| Compound | Symmetry | System | Method | (+/-) transition level below the conduction band [eV] |
|---|---|---|---|---|
| Hf2ON2 | P1 | S on N's site, site 1a at 0.5 0.26 0.03 | r2SCAN with HSE06 band edges | 0.26 |